Q: What does ωB97X-D3(BJ) give for gaseous SbCl3(PMe3)⁻ (doublet, anion of: trichloro(trimethylphosphine)antimony)?
A: The length of the shortest bond between central Sb and ligand Cl is 2.565 angstrom, the longest centre–ligand distance r_max(Sb–Cl) is 3.010 angstrom, the internuclear separation R(Sb–P) is 2.497 angstrom, the smallest Cl–Sb–Cl bond angle is 89 °, the maximum Cl–Sb–Cl valence angle is 155 ° and the smallest angle between Sb–Cl and Sb–P bonds at the same Sb atom is 70 °.